At the DFT-r2SCAN level, K6O2Se (space group P-31m) shows a computed bandgap of 1.15 eV.
At the HSEsol level, the (110) surface of Ti2Al3 (space group P4/m) (4.4 Å film) shows a computed bandgap of 0.00 eV.
At the HISS level, the (110) surface of ScHfCo2 (space group P4/mmm) (8.8 Å film) shows a computed bandgap of 0.00 eV.
According to DFT-HSE06, PtAg3 (space group C2/m) has a computed bandgap of 0.00 eV.
At the HISS level, a sheet of Mo5S7SeTe2 (space group Cm) (2 layers) shows a computed bandgap of 1.60 eV.
According to DFT-HSE06, the (001) ScNiGa2 surface (space group Cmcm) (9.6 Å film) has a computed bandgap of 0.00 eV.
At the vdW-DF2 level, the (001) Sr2O5I surface (space group C2) (5.6 Å film) shows a computed bandgap of 0.00 eV.
At the DFT-HSE06 level, the (11-20) Ge3Si2C surface (space group P3m1) (5.6 Å film) shows a computed bandgap of 0.00 eV.
At the DFT-PBEsol level, ScBi2S4Cl (space group C2/m) shows a computed bandgap of 1.60 eV.
In experiments on bulk Cu2O (cuprite, Pn-3m), the band gap is 2.17 eV. At the DFT-HSE06 level, the (101) Cu2O surface (space group P4_32_12) (7.0 Å film) (remark: doubtful: the cells may differ in a second way, such as a distortion that only some of them made, so their differences needn't come from the stated change) shows a computed bandgap of 1.58 eV.
According to HISS, IrPdCuGa (space group F-43m) has a computed bandgap of 0.00 eV.
At the DFT-PBEsol level, the (11-20) CaScCu2Ga2 surface (space group P-3m1) (4.3 Å film) shows a computed bandgap of 0.00 eV.